## tetragonal Ba₃SiO(100) slab [No. 140]
r2SCAN results
VBM depth below vacuum: 1.69 eV

## tetragonal bismuth oxytelluride (Bi₂O₂Te) [No. 139], (112) slab
r²SCAN+rVV10 results
specific surface energy: 0.60 J m-2